DFT results

slab model of the orthorhombic Pca21 ZrO₂ (110) surface (free-standing, 8 cation layers), polar axis c, with 1 NH3 taken up on each face per 37 Å² cell; r²SCAN+rVV10 (remark: not checked against measurements); average bond length of surface NH₂ bridging 2 metal atoms: 2.34 Å; average Bader charge of surface NH₂ bonded to 2 cations: -0.63 e; ⟨d_M–O⟩ for surface μ_3-O: 2.12 Å; mean Bader charge of 3-coordinate oxygen at the surface: -1.31 e; mean metal–ligand bond length of surface OH species attached to 1 metal centre: 1.96 Å; average net charge from Bader analysis of surface OH coordinated to 1 metal center: -0.67 e
a free-standing (-111) film of 5 cation layers cut from monoclinic (P21/c) Hf0.5Zr0.5O2, Hf and Zr in alternate planes, with 3 NH3 taken up on each face per 44 Å² cell; r²SCAN+rVV10 (remark: not checked against measurements; sensitive to the arrangement of H); average bond length d of NH₂ with 2 cation neighbors on the higher-vacuum-level side: 2.28 Å; average Bader charge of NH₂ bonded to 2 cations on the surface with the higher vacuum level: -0.64 e; mean bond distance of NH₃ attached to 1 cation on the side with the higher vacuum level: 2.44 Å; mean q_Bader of NH₃ bound to 1 cation (face with higher E_vac): 0.04 e; avg. O bond length (O CN = 3, higher-E_vac side): 2.12 Å; Bader charge averaged over O atoms bound to 3 cations on the face of higher vacuum level: -1.32 e
free-standing HfO₂ slab (parent phase: antipolar orthorhombic Pbca, orientation: (100), cation layers: 6), indexed on a 10.0 × 5.2 × 5.0 Å cell, with 2 × (O replaced by NH) on each face per 26 Å² cell; r²SCAN+rVV10 (remark: not checked against measurements); average bond length of surface NH₂ bridging 2 metal atoms: 2.26 Å; average Bader charge of surface NH₂ bonded to 2 cations: -0.61 e; ⟨d_M–O⟩ for surface μ_2-O: 1.99 Å; mean Bader charge of 2-coordinate oxygen at the surface: -1.28 e; ⟨d_M–O⟩ for surface μ_4-O: 2.20 Å; mean Bader charge of 4-coordinate oxygen at the surface: -1.37 e